* reaction Mg(NH2)2(g) + e⁻ → Mg(NH2)⁺(g) + NH2(g) + 2e⁻: PBE0-D3(BJ)//ωB97X-D3(BJ) (remark: not checked against measurements) thermochemical threshold at 0 K 10.59 eV
* gas-phase dissociative electron attachment e⁻ + Hf(CH2SiMe3)Cl3 → Hf(CH2SiMe3)Cl2⁻ + Cl: PBE0-D3(BJ)//ωB97X-D3(BJ) (remark: not checked against measurements) thermochemical threshold at 0 K 4.38 eV
* ionizing collision of an electron with a free WSCl molecule producing WCl + S⁺ + 2e: CCSD(T)//ωB97X-D3(BJ) (remark: not checked against measurements) thermochemical threshold at 0 K 15.83 eV
* the gas-phase dissociative ionization e⁻ + Mo(NtBu)2Me2 → Mo(NtBu)Me2 + NtBu⁺ (rearranged) + 2 e⁻: PBE0-D3(BJ)//ωB97X-D3(BJ) (remark: not checked against measurements; the double hybrid and the other functionals disagree) thermochemical threshold at 0 K 10.87 eV